DFT results

- Li2TlCrF6 in C2/c: r²SCAN+U shifted to the HSE06 gap n_a(589 nm) 1.61, index of refraction for b-polarized light (589 nm) 1.65, refractive index along the c axis at 589 nm 1.67
- CuH8C10O4F6 in P-1: r²SCAN+rVV10 shifted to the HSE06 gap RI at 589 nm (35° from the c axis) 1.47, RI at 589 nm (55° from the c axis) 1.71, index of refraction at 15° to the b-axis for a wavelength of 589 nm 1.80
- Rb2NaRhBr6 in P-3m1: r²SCAN+rVV10 shifted to the HSE06 gap n_o(589 nm) 1.98, refractive index along the c axis at 589 nm 1.94
- Cs2PbCl3F in Immm: r²SCAN+rVV10 shifted to the HSE06 gap n_a(589 nm) 1.70, index of refraction for b-polarized light (589 nm) 1.88, refractive index along the c axis at 589 nm 1.81
- Cu2MgSi4O12 in P-1: r²SCAN shifted to the HSE06 gap index of refraction at 43° to the b-axis for a wavelength of 589 nm 1.69, refractive index at 589 nm in a direction 29° from the a axis 2.22, RI at 589 nm (29° from the c axis) 2.30
- Ce2N2Te in I4/mmm: r²SCAN shifted to the HSE06 gap + SOC n_o(589 nm) 4.06, refractive index along the c axis at 589 nm 4.09
- Rb2US4 in I4/mmm: r²SCAN+rVV10 shifted to the HSE06 gap n_o(589 nm) 1.57, refractive index along the c axis at 589 nm 3.01
- LuSCl in Pmmn: r²SCAN+rVV10 shifted to the HSE06 gap n_a(589 nm) 2.18, index of refraction for b-polarized light (589 nm) 2.29, refractive index along the c axis at 589 nm 2.08
- Ca4Zn3FeSi8O24 in P1: r²SCAN+U shifted to the HSE06 gap refractive index at 589 nm in a direction 35° from the a axis 1.74, index of refraction at 47° to the b-axis for a wavelength of 589 nm 1.75, RI at 589 nm (47° from the c axis) 1.77
- Li3Ba2NbN4 in C2/c: r²SCAN shifted to the HSE06 gap refractive index at 589 nm in a direction 3° from the a axis 2.45, index of refraction at 589 nm almost perpendicular to the ab-plane 2.45, index of refraction for b-polarized light (589 nm) 2.50
- Tl2SrBe2F8 in C2: r²SCAN+rVV10 shifted to the HSE06 gap refractive index at 589 nm normal to the ab plane 1.68, n_a(589 nm) 1.71, index of refraction for b-polarized light (589 nm) 1.72
- Cs3Y2(NH2)9 in R-3c: r²SCAN shifted to the HSE06 gap n_o(589 nm) 1.74, refractive index along the c axis at 589 nm 1.73
- RbKZn2As2 in P-3m1: r²SCAN+rVV10 shifted to the HSE06 gap n_o(589 nm) 3.31, refractive index along the c axis at 589 nm 2.37
- C10H11NTe in P-1: r²SCAN+rVV10 shifted to the HSE06 gap refractive index at 589 nm in a direction 16° from the a axis 1.77, index of refraction at 49° to the b-axis for a wavelength of 589 nm 1.91, RI at 589 nm (33° from the c axis) 2.11
- C11H12Cl2N2S2 in Fdd2: r²SCAN+rVV10 shifted to the HSE06 gap n_a(589 nm) 1.91, index of refraction for b-polarized light (589 nm) 2.18, refractive index along the c axis at 589 nm 1.73
- RbGa(SeO3)(SeO4) in R-3m: r²SCAN shifted to the HSE06 gap n_o(589 nm) 1.76, refractive index along the c axis at 589 nm 1.69
- C2H8Cl3MnN in P21/c: r²SCAN+rVV10 shifted to the HSE06 gap refractive index at 589 nm in a direction 5° from the a axis 1.64, index of refraction for b-polarized light (589 nm) 1.65, index of refraction at 589 nm almost perpendicular to the ab-plane 1.68
- KTi2F7 in P2/m: r²SCAN+U shifted to the HSE06 gap index of refraction for b-polarized light (589 nm) 1.53, RI at 589 nm (6° from the c axis) 1.55, n (λ = 589 nm, E nearly ⊥ bc) 1.58
- perovskite strontium hafnium sulfide in Pnma: r²SCAN shifted to the HSE06 gap n_a(589 nm) 3.01, index of refraction for b-polarized light (589 nm) 2.99, refractive index along the c axis at 589 nm 2.95
- SiH2Cl2 in Fdd2: r²SCAN+rVV10 shifted to the HSE06 gap n_a(589 nm) 1.69, index of refraction for b-polarized light (589 nm) 1.57, refractive index along the c axis at 589 nm 1.64
- Rb2AgBrF3 in Amm2: r²SCAN shifted to the HSE06 gap n_a(589 nm) 1.51, index of refraction for b-polarized light (589 nm) 1.57, refractive index along the c axis at 589 nm 0.06
- EuGe2I6 in C2/m: r²SCAN+rVV10 shifted to the HSE06 gap RI at 589 nm (35° from the c axis) 2.32, refractive index at 589 nm in a direction 47° from the a axis 2.42, index of refraction for b-polarized light (589 nm) 2.47
- C14H18Cl2N2O2 in P-1: r²SCAN+rVV10 shifted to the HSE06 gap index of refraction at 51° to the b-axis for a wavelength of 589 nm 1.63, refractive index at 589 nm in a direction 30° from the a axis 1.79, index of refraction at 39° to the b-axis for a wavelength of 589 nm 1.92
- PbMnIrO6 in P-31c: r²SCAN+U shifted to the HSE06 gap n_o(589 nm) 2.80, refractive index along the c axis at 589 nm 1.41